Crystal & Symmetry & Case & Theory & Remark & Result \\
\hline
Ba6SbAsCl2Br4 & I4/mmm & - & TM & - & mean atomic volume 40.9 Å^3/atom \\
PbCl2-type EuCl$_{2}$ & - & (010) surface, 8.8-Å-thick slab & PBEsol+SOC & - & net magnetic moment μ 2.32 μ_B/atom \\
Sc$_{4}$GeBiTe$_{2}$ & #10 & - & PET-MAD-S 1.6 (machine-learned potential) & - & bulk modulus B$_{0}$ 60 GPa \\
Pt2NiZn & I4/mmm & (100) surface, 3.9 Å film & HSE06 & doubtful: it includes the strain energy of another functional's geometry & specific surface energy 1.92 J m-2 \\
BiTaO$_{4}$ & #30 & point defect Vac$_\text{Ta}^{0}$, supercell size: 24 atoms, reference: pure elements & LDA & doubtful: it includes the strain energy of another functional's geometry & formation enthalpy 14.59 eV \\
Hf$_{4}$CN$_{3}$ & #164 & (10$\bar{1}$0) surface, 8.2-Å-thick slab & r2SCAN & - & specific surface energy 2.45 J m-2 \\
Al$_{2}$SiSe & #122 & - & MS-PBEl & - & electron effective mass m* 0.37 m_0 \\
In4AlPAs4 & I-4m2 & (100) surface, 8.4 Å film & HSE06 & - & theoretical band gap E$_{g}$ 1.69 eV \\
CdZn₂Te₃ & No. 8 & B atom occupying a Zn lattice site, 1 in 10 & r2SCAN & - & theoretical largest gap near E$_{F}$ 1.244 eV; theoretical gap between the highest occupied and lowest unoccupied levels 0.000 eV \\
ScNiAl$_{4}$ & #11 & (110) surface, 7.6-Å-thick slab & HSE06 & - & density of states N(E) averaged over approximately E$_{F}$ ± 0.2 eV 0.417 states/eV per atom \\
Fe$_{6}$Pd$_{3}$PtNi$_{4}$ & #1 & - & HSE03 & doubtful: the cells may be in different spin or electronic states, so their differences needn't come from the stated change & density of states N(E) averaged over approximately E$_{F}$ ± 0.4 eV 0.404 states/eV per atom; spin polarisation near the Fermi level -47.32 %; maximum atom-resolved spin moment 3.331 Bohr magnetons \\
HfAuAg & #123 & (110) surface, 7.5-Å-thick slab & SOGGA & doubtful: it includes the strain energy of another functional's geometry & specific surface energy 1.54 J m-2 \\
pyrite-type SnO2 & Pa-3 & Ta substituting for Sn, 1 in 8 & r2SCAN+SOC & - & ΔE$_{sub}$ -2.81 eV \\
ScAuAg & I4mm & (110) surface, 7.4 Å film & TM & - & work function Φ 4.16 eV \\
ordered Sn$_{0.4}$Si$_{0.1}$Ge$_{0.5}$ & #8 & point defect Bi$_\text{Sn}$ (site 2 of 4), 1 of 12 replaced & PBEsol & - & density of states N(E) averaged over approximately E$_{F}$ ± 0.4 eV 0.181 states/eV per atom \\
PdSbF$_{6}$ & #225 & - & PET-MAD-S 1.6 (machine-learned potential) & - & speed of sound (longitudinal, polycrystalline) 3.818 km/s; transverse elastic wave velocity in the polycrystal 1.202 km/s; Debye temperature (elastic) 153.6 K \\